formula, space group, system, method, remark, result
Mo₂C, Pbcn, "brittle cleavage parallel to the (100) crystallographic plane, ζ-Fe₂N structure, a < c < b, split atomic plane distributed over both halves, C outermost on each face", RPBE on rescaled r2SCAN geometries, "not checked against measurements; this cut was chosen for its relaxed work, and a flat one may break fewer bonds", unrelaxed work of separation (both surfaces combined) 6.32 J m⁻²; maximum traction under rigid separation (estimated at the r2SCAN peak-traction opening) 45.7 GPa
ScN, Fm-3m, "cleavage on the (211) plane, cut between atomic planes 0.92 Å apart, with Sc and N outermost on both sides", r²SCAN, not checked against measurements, unrelaxed work of separation (both surfaces combined) 9.30 J m⁻²; maximum traction under rigid separation 53.9 GPa; displacement jump at peak traction 0.71 Å; rigid W_sep per broken bond 1.80 eV